formula & system & method & remark & intensity-weighted average harmonic wavenumber [1/cm] \\
\hline
SiO2(101) (α-cristobalite, 4.9 single silanols/nm²) & band of the O-H stretch of weakly hydrogen-bonded OH bonded to Si (the higher in wavenumber of 2 such; 2 modes per cell) at the reacting site before the step Mo(CO)6 → Mo(CO)5* + CO, cell area 1.6 nm² & GGA-PBEsol & such values missed their lab check in r2SCAN+rVV10 & 3586 \\